formula  symmetry  case  functional  result
nickel(II) aluminate  I4₁/amd  -  PBEsol+U  density of states within about 0.4 eV of the Fermi energy 0.428 states/eV per atom; electron spin polarization in an energy window around E_F -100 %; maximum atom-resolved spin moment 1.708 μB
Zr₂TiCN₂  P3m1  Hf at the Zr position (Hf(Zr)) (next to 3 C and 3 N), on 1 of 8 sublattice sites  GGA-PBEsol  density of states within about 0.4 eV of the Fermi energy 0.321 states/eV per atom
Hf₂Ti₃Rh  R3̄m  -  HSE  density of states within about 0.4 eV of the Fermi energy 1.017 states/eV per atom
Ba₂Nb₅O₉  P4/mmm  -  mBEEF  density of states within about 0.4 eV of the Fermi energy 0.173 states/eV per atom
NbWSi₃C₅  P3m1  neutral missing C atom (v(C)) (site 4 of 5), 40-atom simulation cell  GGA-PBEsol  density of states within about 0.4 eV of the Fermi energy 0.256 states/eV per atom
SrLaCu₂As₂  P3̄m1  -  r²SCAN  density of states within about 0.4 eV of the Fermi energy 0.312 states/eV per atom
Hf₂RuRh  Fm3̄m  neutral missing Ru atom (v(Ru)), 32-atom simulation cell  HSE  density of states within about 0.4 eV of the Fermi energy 0.598 states/eV per atom
ordered Hf₀.₅Ti₀.₅Br₂.₅I₀.₅  Cm  -  rVV10  density of states within about 0.4 eV of the Fermi energy 0.430 states/eV per atom; electron spin polarization in an energy window around E_F 56.27 %; maximum atom-resolved spin moment 0.715 μB